First-principles data

compound, symmetry, theory, result
monoclinic Ag2 Ga5 Zn1, C2/m, DFT (r2SCAN), Ag 4d orbital occupancy per atom 9.7; centroid of the occupied Ag 4d PDOS (EF = 0) -5.42 eV; Zn 3d orbital occupancy per atom 10; centroid of the occupied Zn 3d PDOS (EF = 0) -7.75 eV; Ga 4s orbital occupancy per atom 1.3; centroid of the occupied Ga 4s PDOS (EF = 0) -5.96 eV
Ba2Mg2Zn3, C2/m, DFT (r2SCAN), Ba 5p orbital occupancy per atom 6.0; centroid of the occupied Ba 5p PDOS (EF = 0) -14.03 eV; Zn 3d orbital occupancy per atom 10; centroid of the occupied Zn 3d PDOS (EF = 0) -7.24 eV
orthorhombic Ga3 Hf3 Ir1, Cmcm, DFT (r2SCAN), Ga 4p orbital occupancy per atom 2.4; centroid of the occupied Ga 4p PDOS (EF = 0) -3.29 eV
orthorhombic Ca1 Sc2 Te4, Cmcm, r²SCAN+rVV10, Sc 3d orbital occupancy per atom 1.7; DOS-weighted average of E − E_VBM over occupied Sc 3d states -2.61 eV; Te 5s orbital occupancy per atom 1.8; DOS-weighted average of E − E_VBM over occupied Te 5s states -10.98 eV; Te 5p orbital occupancy per atom 4.9; DOS-weighted average of E − E_VBM over occupied Te 5p states -2.56 eV
monoclinic Mo6 Pd1 Te6, C2, r²SCAN+rVV10, Pd 4d orbital occupancy per atom 9.3; centroid of the occupied Pd 4d PDOS (EF = 0) -2.74 eV; Mo 4d orbital occupancy per atom 5.2; centroid of the occupied Mo 4d PDOS (EF = 0) -2.43 eV; Te 5s orbital occupancy per atom 1.8; centroid of the occupied Te 5s PDOS (EF = 0) -11.37 eV
monoclinic Fe1 La4 Zn1, C2/c, DFT (r2SCAN), Zn 3d orbital occupancy per atom 9.9; centroid of the occupied Zn 3d PDOS (EF = 0) -7.12 eV
orthorhombic Co1 O8 Rh2 Te1, Cmmm, r²SCAN+U, Co 3d orbital occupancy per atom 7.0; centroid of the occupied Co 3d PDOS (EF = 0) -3.98 eV; Rh 4d orbital occupancy per atom 7.0; centroid of the occupied Rh 4d PDOS (EF = 0) -3.15 eV; Te 5s orbital occupancy per atom 0.8; centroid of the occupied Te 5s PDOS (EF = 0) -11.17 eV
monoclinic Ge3 Rh4 Sn1, Pm, DFT (r2SCAN), Rh 4d orbital occupancy per atom 8.4; centroid of the occupied Rh 4d PDOS (EF = 0) -2.59 eV; Sn 5s orbital occupancy per atom 1.3; centroid of the occupied Sn 5s PDOS (EF = 0) -7.74 eV; Sn 5p orbital occupancy per atom 2.4; centroid of the occupied Sn 5p PDOS (EF = 0) -3.51 eV
Cs2C2O4, P21/c, DFT (r2SCAN), Cs 5p orbital occupancy per atom 6.0; DOS-weighted average of E − E_VBM over occupied Cs 5p states -6.95 eV; C 2p orbital occupancy per atom 1.9; DOS-weighted average of E − E_VBM over occupied C 2p states -6.46 eV; O 2p orbital occupancy per atom 4.8; DOS-weighted average of E − E_VBM over occupied O 2p states -3.13 eV
triclinic Ca1 Fe1 O14 P4 V1, P1, r²SCAN+U, O 2p orbital occupancy per atom 5.1; DOS-weighted average of E − E_VBM over occupied O 2p states -4.51 eV
triclinic Ag1 Bi6 O20 P4, P-1, DFT (r2SCAN), P 3p orbital occupancy per atom 1.0; DOS-weighted average of E − E_VBM over occupied P 3p states -5.31 eV; O 2p orbital occupancy per atom 5.0; DOS-weighted average of E − E_VBM over occupied O 2p states -2.98 eV
La8NiCu2, C2/m, DFT (r2SCAN), La 5d orbital occupancy per atom 2.4; centroid of the occupied La 5d PDOS (EF = 0) -1.32 eV; La 4f orbital occupancy per atom 0.1; centroid of the occupied La 4f PDOS (EF = 0) -1.06 eV; Ni 3d orbital occupancy per atom 8.8; centroid of the occupied Ni 3d PDOS (EF = 0) -1.85 eV